hexagonal CaPd4Al6 (P-6m2), neutral vacancy on the palladium sublattice (V_Pd) (9-fold site), supercell size: 33 atoms, reference: pure elements by hybrid DFT (HSE06) (remark: doubtful: it includes the strain energy of another functional's geometry) -> formation energy 2.76 eV